Simulation summary

1. Ti2Cr intermetallic in I4/mmm: LDA (remark: doubtful: it includes the strain energy of another functional's geometry) ΔEf 0.06 eV/atom
2. CsBH4(001) slab in F-43m, 14.4 Å slab: r²SCAN electron affinity χ 0.74 eV